GaAuRb2H6 (Fm-3m) was studied in GGA-PBEsol, where its density equals 5.787 g/cm³, its mean distance to the closest neighbouring atom equals 2.105 Å, its a-axis lattice constant equals 7.986 Å and its mean first-shell distance at the H site equals 1.901 Å.

Within HSE03, Cu2InGaO4 (P-3m1) (+2.4% biaxial strain in the (10-10) plane) is found to have a calculated minimum direct band gap of 2.285 eV.

rhombohedral Ni3Se2 (R32) (-0.5% biaxial strain in the (0001) plane) was studied in DFT-LDA, where its lowest Γ-point phonon frequency excluding acoustic modes (imaginary reported as negative) equals 161.3 cm⁻¹.

Within GGA-PBEsol, SiC2 (silicon dicarbide) (P-3m1) (+1% biaxial strain in (0001), no Poisson relaxation) is found to have an energy relative to the unstrained structure of 2.493 meV atom⁻¹ and a mean in-plane stress σ∥ (positive = tensile) of 5.585 GPa.

Within GGA-PBEsol, a sheet of ordered Ti0.5Zr0.5Se2 (at the lattice parameters of HfZrSe4) is found to have an electron affinity of 5.41 eV.

GaRhLi2O4 (P-3m1) was studied in SCAN, where its electron effective mass equals 0.41 m0.

Within HSE06@PBE, nitratine (sodium nitrate) (R-3c) (sheared by +1.5% between the [0001] and [11-20] axes) is found to have a calculated minimum direct band gap of 5.500 eV.

Ti3MoRuCo (P4mm) was studied in GGA-PBE, where its V/N equals 14.6 Å3/atom.

CoScLiH5 (P4/nmm) was studied in GGA-PBE (remark: without LO-TO splitting), where its ω_max(Γ) equals 1816 cm⁻¹.

Within DFT-LDA, AlB5N6 (Amm2) is found to have a calculated minimum direct band gap of 2.960 eV.

Within GGA-PBEsol, SnSi5Ge6 (C2) (uniaxial strain ε = +3% along [010]) is found to have a V/N of 22.8 Å3/atom.

Within PET-OMat-S (machine-learned potential), Al2ScN3 (P3m1) is found to have a V/N of 12.0 Å3/atom.

TaNbO4 (Cmmm) was studied in r²SCAN, where its a-axis lattice constant equals 6.990 Å, its b equals 6.999 Å, its unit-cell parameter c equals 2.892 Å, its density equals 7.929 g/cm³ and its mean distance to the closest neighbouring atom equals 2.012 Å.

ordered MgS0.5Se0.25Te0.25 (P3m1) was studied in PET-OMat-S (machine-learned potential), where its V/N equals 26.6 Å3/atom.

Within GGA-PBEsol, AlSc5N6 (Cm) is found to have a lowest Γ-point phonon frequency excluding acoustic modes (imaginary reported as negative) of 137.1 cm⁻¹.

Within HSE, cubic perovskite CsCaBr3 (Pm-3m) is found to have a calculated minimum direct band gap of 5.874 eV.